First-principles data

[MACE-MPA-0 (machine-learned potential)] Cu4 Ni7 Pd1 Sn4 (space group Pmmm): volume = 14 Å³/atom
[DFT (LDA)] Ge4 Rh6 Zr1 (space group P-6m2), Sn_Ge defect (6-fold site), 25% Sn: density of states within about 0.4 eV of the Fermi level = 0.469 states/eV per atom
[DFT (PBEsol)] Hf1 N2 Zn1 (space group I-42d), C_N defect, 1 in 16: net spin moment of the cell = 1 μB, largest spin moment on one atom = 0.358 μB
[DFT (LDA)] Fe4 Ru1 Ti5 (space group P4/mmm): density of states within about 0.2 eV of the Fermi level = 0.366 states/eV per atom
[hybrid DFT (HSE06)] CaYNi2As2 (space group P-3m1), Sb substituting for As, 12.5% Sb: density of states within about 0.4 eV of the Fermi level = 0.268 states/eV per atom
[hybrid DFT (HSE06)] Au1 Ca2 Pt1 (space group Amm2), Pd_Pt defect, 1 in 6: density of states within about 0.4 eV of the Fermi level = 0.324 states/eV per atom
[DFT (r2SCAN)] As3 Cd1 Cs1 Zn3 (space group Pmm2), Hg_Zn defect (site 2 of 3), 1 in 12: lattice constant a = 4.257 Å, lattice constant b = 4.330 Å, lattice constant c = 10.85 Å, mean distance from the doped site to its 4 nearest neighbours = 2.794 Å, change in volume per atom = 1.680 %
[hybrid DFT (HSE06)] Ba1 I4 (space group P-1): volume = 50 Å³/atom